Simulation summary

YAgTe2 (space group P212121) / r²SCAN (remark: without LO-TO splitting) / top zone-centre optical mode 185 cm⁻¹
SrCa3Mg6Ga2 (space group R3m) / PET-OMat-S (machine-learned potential) (remark: without LO-TO splitting) / top zone-centre optical mode 309 cm⁻¹
LaCN2Br (space group P21/m), lattice parameters set to LaCN2Cl values / r²SCAN (remark: without LO-TO splitting) / top zone-centre optical mode 2074 cm⁻¹
In3GaSe4 (space group R3m), +1.6% uniaxial strain along [11-20] / MACE-MPA-0+D3(BJ) (machine-learned potential) (remark: without LO-TO splitting) / top zone-centre optical mode 250 cm⁻¹
Li2ScTlS2Se2 (space group P1), uniaxial [010] strain of -2.25% / PBEsol (remark: without LO-TO splitting) / top zone-centre optical mode 370 cm⁻¹
Zr2Mg (space group I4/mmm), on the lattice of Zr2Cd / r²SCAN (remark: without LO-TO splitting) / top zone-centre optical mode 252 cm⁻¹
GdTeSe2O (space group P4/nmm), on the lattice of LaTeSe2O / PBEsol (remark: without LO-TO splitting) / top zone-centre optical mode 424 cm⁻¹
CrAs2 (space group P-6m2) / LDA (remark: without LO-TO splitting) / top zone-centre optical mode 357 cm⁻¹
Ba2SeH2 (space group I4/mmm) / MACE-MPA-0 (machine-learned potential) (remark: without LO-TO splitting) / top zone-centre optical mode 887 cm⁻¹
Zr3S4Te2 (space group P3m1), biaxially strained by -3% in the (0001) plane, cell otherwise fixed / r2SCAN+D3(BJ) (remark: without LO-TO splitting) / top zone-centre optical mode 353 cm⁻¹
TaW5 (space group Cmmm) / MACE-MPA-0 (machine-learned potential) (remark: without LO-TO splitting) / top zone-centre optical mode 204 cm⁻¹
ScAl3N4 (space group R3m) / r²SCAN (remark: without LO-TO splitting) / top zone-centre optical mode 832 cm⁻¹
TaIr3Al2 (space group P4/mmm) / optPBE-vdW (remark: without LO-TO splitting) / top zone-centre optical mode 384 cm⁻¹
PbZn3STe3 (space group R3m), on the lattice of HgZn3STe3 / PBEsol (remark: without LO-TO splitting) / top zone-centre optical mode 314 cm⁻¹
RbHS (space group Cmcm), +2% biaxial strain in the (001) plane, other dimensions held / r2SCAN+D3(BJ) (remark: without LO-TO splitting) / top zone-centre optical mode 2640 cm⁻¹
Ca4Fe (space group Pm-3m), lattice parameters set to Ca4Pt values / r²SCAN (remark: without LO-TO splitting) / top zone-centre optical mode 227 cm⁻¹
W4C3 (space group R3m) / PET-OMat-S (machine-learned potential) (remark: without LO-TO splitting) / top zone-centre optical mode 694 cm⁻¹
As2Se3 (space group P-3m1), +2.4% biaxial strain in the (0001) plane, other dimensions held / HSE06+D3 (remark: without LO-TO splitting) / top zone-centre optical mode 256 cm⁻¹
BaCdLa2O5 (space group Immm), on the lattice of BaMgLa2O5 / r²SCAN (remark: without LO-TO splitting) / top zone-centre optical mode 943 cm⁻¹
Ba2Au3Ga (space group Pmm2) / HSE06 (remark: without LO-TO splitting) / top zone-centre optical mode 167 cm⁻¹
Ca3Cd2Al (space group P4/mmm) / PBEsol (remark: without LO-TO splitting) / top zone-centre optical mode 214 cm⁻¹
AgAlS2 (space group P3m1) / HSE06 (remark: without LO-TO splitting) / top zone-centre optical mode 448 cm⁻¹
Cd3Hg2S2Te3 (space group Imm2) / PBEsol (remark: without LO-TO splitting) / top zone-centre optical mode 253 cm⁻¹
BaSr3Ni4Si4 (space group I4mm), 3 GPa / PBEsol (remark: without LO-TO splitting) / top zone-centre optical mode 345 cm⁻¹